{"compound": "antiperovskite MgCo3C", "space_group": "Pm-3m, no. 221", "system": "Pb_Mg, 1 out of 8", "method": "DFT (r2SCAN)", "spin polarisation near the Fermi level [%]": -25.89, "largest spin moment on one atom [μB]": 1.096}
{"compound": "Ni1 Pt2 Ta1", "space_group": "Pmmn, no. 59", "system": "(100)-oriented surface, slab thickness = 6.6 Å", "method": "DFT (r2SCAN)", "density of states within about 0.2 eV of the Fermi level [states/eV per atom]": 0.428}
{"compound": "Ga1 P1 Se4", "space_group": "P-42c, no. 112", "system": "Sn_Ga, 1 out of 4", "method": "TM", "net spin moment of the cell [μB]": 0.998, "largest spin moment on one atom [μB]": 0.160}
{"compound": "Ba1 La1 O6 Ti2", "space_group": "P4/mmm, no. 123", "method": "HSEsol", "density of states within about 0.4 eV of the Fermi level [states/eV per atom]": 0.211}
{"compound": "IrIn2O6", "space_group": "Pnnm", "method": "TASK", "density of states within about 0.4 eV of the Fermi level [states/eV per atom]": 0.541}
{"compound": "Al5 Cu7 Zr1", "space_group": "Cm, no. 8", "system": "V_Al^× (next to 4 Al, 6 Cu and 2 Zr), 26-atom simulation cell, with respect to the elemental phases", "method": "PET-OMat-S (machine-learned potential)", "formation energy [eV]": 1.9}
{"compound": "Al5 Ir4 Ta1", "space_group": "P4/mmm, no. 123", "system": "(101)-oriented surface, slab thickness = 8.7 Å", "method": "r²SCAN+SOC", "work function [eV]": 4.2}
{"compound": "Ni1 O4 W1", "space_group": "P2/c, no. 13", "system": "Ti_W, 1 out of 4", "method": "HSE12s", "remark": "not the ground state", "calculated gap between filled and empty levels [eV]": 2.656, "net spin moment of the cell [μB]": 10, "largest spin moment on one atom [μB]": 1.834}